At the PET-OMat-S (machine-learned potential) level, the Ti-Co-Pt compound TiCo₂Pt [P4/mmm] shows an elastic constant C44 of 159.9 GPa, a Poisson's ratio (Hill average) of 0.237, a longitudinal speed of sound in a polycrystal of 5.438 km/s, a transverse speed of sound in a polycrystal of 3.193 km/s and an elastic Debye temperature of 450.8 K.
At the DFT (PBEsol) level, the W-Ni compound WNi₄ [Immm] shows an energy of formation of -0.02 eV per atom.
At the DFT (PBEsol) level, MgCdY6Al4 [P4/mmm] (1 + 1 superlattice) shows a volume of 23.7 Å³ per atom.
At the DFT (r2SCAN) level, the Ta-V-Pd-Au compound Ta₅VPdAu [Pmm2] (superlattice with 3/3 periodicity) shows a net moment of 0.19 μB per atom.
According to SevenNet-l3i5 (machine-learned potential), strontium indium tin hydride (SrInSnH) [P3m1] has a volume of 25.7 Å³ per atom.
At the DFT (PBEsol) level, lanthanum cobalt copper silicide (LaCoCuSi₂) [P4/nmm] shows a volume of 16.0 Å³ per atom.
At the DFT (PBEsol) level, rock-salt cadmium monoxide shows a density of states within about 0.4 eV of the Fermi level of 0.287 states/eV per atom.
At the optB86b-vdW level, Sr6Sn2O [P-3m1] (remark: doubtful: it includes the strain energy of another functional's geometry) shows an energy of formation of -1.08 eV per atom.
According to DFT (PBEsol), nickel tin antimonide (Ni₆SnSb) [P3̄m1] (superlattice with 2/2 periodicity) has an energy of formation of -0.21 eV per atom.
According to hybrid DFT (HSE06), Cs₃Rb₃TeSe₅ [P31m] (superlattice with 2/2 periodicity) has a median energy of the optical transitions of 6.917 eV.
According to MACE-MPA-0 (machine-learned potential), the Ba-Pt-Ga-Sn compound BaPtGaSn₂ [I4mm] has a volume of 25.9 Å³ per atom.
Experimentally, BaTiO3 (P4mm) has a density of 6.02 g/cm³ (tetragonal, calculated from crystal structure) and a = 3.992, c = 4.036 Å (tetragonal perovskite, 298 K). At the hybrid DFT (HSE06) level, tetragonal barium metatitanate [P4mm] shows a density of 6.019 g/cm³, a mean distance to the nearest neighbour of 2.074 Å, a lattice constant a of 3.956 Å, a lattice constant c of 4.110 Å and a mean distance from Ba to its 8 nearest neighbours of 2.794 Å.